DFT results

Calculations on YAuAl4Si2 (R-3m) with r2SCAN meta-GGA yield a colour CIELAB (L*) of 77, a colour CIELAB (a*) of -4, a colour CIELAB (b*) of 1 and a colour CIELAB (C*) of 4.
With r2SCAN+rVV10, we obtain for CsRb2ScI6 (R3) a volume of 49.1 Å³/atom.
Calculations on C10H12N6O2 (P21/c) with r2SCAN+rVV10 yield a hole mass (along a) of 1.5 m_e, a hole mass (along b) of 16 m_e and a hole mass (normal to the ab plane) of 39 m_e.
Calculations on CsAgBiCl6 (C2) with HSE06 hybrid DFT yield a computed band gap of 1.60 eV.